{"compound": "indium(III) antimonide", "space_group": "#63", "system": "biaxially strained by +1% in the (010) plane", "method": "DFT (r2SCAN)", "DOS near E_F (about ±0.4 eV) [states/eV per atom]": 0.386, "elastic strain energy [meV/atom]": 1.467, "mean in-plane stress σ_∥ (positive = tensile) [GPa]": 0.700}
{"compound": "Sr-Pt-Au-Ga compound Sr₂PtAuGa₁₂", "space_group": "#139", "system": "biaxially strained by +3% in the (100) plane", "method": "DFT (r2SCAN)", "DOS near E_F (about ±0.4 eV) [states/eV per atom]": 0.281, "elastic strain energy [meV/atom]": 12.34, "mean in-plane stress σ_∥ (positive = tensile) [GPa]": 3.276}